Computed values

reaction Al(MeCp)(CH3)2* → Al(CH3)2* + (MeCp)* on Al/Sc-terminated Al3Sc(111) by rev-vdW-DF2 -> Al-C bond length in the transition state (breaking bond) 3.22 Å, absolute value of the transition-state imaginary frequency, frozen slab 31 1/cm, net charge on the adsorbate at the saddle point (Bader partitioning) -0.77 e, ZPE correction to the forward barrier 0.00 eV
the reaction Al(CH2CHCH2)(CH3)* → Al(CH3)* + CH2CHCH2* on Al/Ir-terminated IrAl(110) by rev-vdW-DF2 -> Al-C bond length in the transition state (breaking bond) 2.94 Å, absolute value of the transition-state imaginary frequency, frozen slab 126 1/cm, net charge on the adsorbate at the saddle point (Bader partitioning) 0.55 e, ZPE correction to the forward barrier -0.02 eV
reaction AlCpI* → AlI* + (Cp)* on Al/Co-terminated CoAl(110) by rev-vdW-DF2 (remark: the program warned about an electronic state) -> Al-C bond length in the transition state (breaking bond) 3.14 Å, absolute value of the transition-state imaginary frequency, frozen slab 108 1/cm, net charge on the adsorbate at the saddle point (Bader partitioning) -0.21 e, ZPE correction to the forward barrier -0.02 eV
surface reaction Al(CH3)2Cl(a) → Al(CH3)Cl(a) + CH3(a) on Al-terminated θ-CuAl2(001) with a pre-existing CH3 adlayer of density 6.8 nm⁻², cell cross-section 1.46 nm^2 by rev-vdW-DF2 (remark: the surface itself rearranges; the layer rearranges into a higher form than its reference, and a lower one may exist) -> Al-C bond length in the transition state (breaking bond) 2.64 Å, absolute value of the transition-state imaginary frequency, frozen slab 65 1/cm, net charge on the adsorbate at the saddle point (Bader partitioning) -0.54 e, ZPE correction to the forward barrier 0.04 eV
Al(CH3)* + H* → Al* + CH4* on the Mo(111) surface by rev-vdW-DF2 -> Al-C bond length in the transition state (breaking bond) 3.67 Å, transition-state C–H distance for the bond being formed 1.57 Å, absolute value of the transition-state imaginary frequency, frozen slab 838 1/cm, net charge on the adsorbate at the saddle point (Bader partitioning) 0.00 e, ZPE correction to the forward barrier -0.01 eV
formation of Al(CH3)2* and CH3* from Al(CH3)3* on the Al/Ni-terminated (110) facet of NiAl already carrying 22.4 Ni adatoms per nm², cell cross-section 0.94 nm^2 by rev-vdW-DF2 (remark: the surface itself rearranges) -> Al-C bond length in the transition state (breaking bond) 2.69 Å, absolute value of the transition-state imaginary frequency, frozen slab 52 1/cm, net charge on the adsorbate at the saddle point (Bader partitioning) 0.58 e, ZPE correction to the forward barrier -0.02 eV
the reaction Al(C2H5)I* → AlI* + C2H5* on Al-terminated Al3Ti(110) by rev-vdW-DF2 -> Al-C bond length in the transition state (breaking bond) 2.59 Å, absolute value of the transition-state imaginary frequency, frozen slab 47 1/cm, net charge on the adsorbate at the saddle point (Bader partitioning) -0.88 e, ZPE correction to the forward barrier -0.02 eV
the reaction AlH2(CH3)* → AlH2* + CH3* on Al-terminated Al3Ta(110) by rev-vdW-DF2 -> Al-C bond length in the transition state (breaking bond) 2.69 Å, absolute value of the transition-state imaginary frequency, frozen slab 211 1/cm, net charge on the adsorbate at the saddle point (Bader partitioning) -1.01 e, ZPE correction to the forward barrier -0.10 eV
splitting of Al(CH3)3* into Al(CH3)2* + CH3* on the mixed aluminum/rhodium-terminated RhAl(110) surface by rev-vdW-DF2 -> Al-C bond length in the transition state (breaking bond) 3.10 Å, absolute value of the transition-state imaginary frequency, frozen slab 33 1/cm, net charge on the adsorbate at the saddle point (Bader partitioning) 0.22 e, ZPE correction to the forward barrier -0.04 eV
decomposition of surface-bound Al(CH3)Cl to surface-bound AlCl and CH3 on aluminum-terminated RuAl(100) by rev-vdW-DF2 -> Al-C bond length in the transition state (breaking bond) 2.77 Å, absolute value of the transition-state imaginary frequency, frozen slab 59 1/cm, net charge on the adsorbate at the saddle point (Bader partitioning) -1.20 e, ZPE correction to the forward barrier -0.05 eV
Al(CH3)* + H* → Al* + CH4* on the Rh(211) surface by rev-vdW-DF2 -> Al-C bond length in the transition state (breaking bond) 2.14 Å, transition-state C–H distance for the bond being formed 1.52 Å, absolute value of the transition-state imaginary frequency, frozen slab 1109 1/cm, net charge on the adsorbate at the saddle point (Bader partitioning) 1.50 e, ZPE correction to the forward barrier -0.03 eV
reaction Al(CH3CH(CH2)CH3)3Cl* + TiCl3* → Al(CH3CH(CH2)CH3)2Cl* + Ti(CH3CH(CH2)CH3)Cl3* on Al-terminated γ-TiAl(110) by rev-vdW-DF2 -> Al-C bond length in the transition state (breaking bond) 3.03 Å, transition-state C–Ti distance for the bond being formed 3.00 Å, absolute value of the transition-state imaginary frequency, frozen slab 73 1/cm, net charge on the adsorbate at the saddle point (Bader partitioning) -2.01 e, ZPE correction to the forward barrier 0.04 eV
reaction Al(Me-amd)(CH3)* → Al(Me-amd)* + CH3* on Ru(10-11), Me-amd: N,N'-dimethylacetamidinate by rev-vdW-DF2 -> Al-C bond length in the transition state (breaking bond) 2.60 Å, absolute value of the transition-state imaginary frequency, frozen slab 155 1/cm, net charge on the adsorbate at the saddle point (Bader partitioning) 0.32 e, ZPE correction to the forward barrier -0.03 eV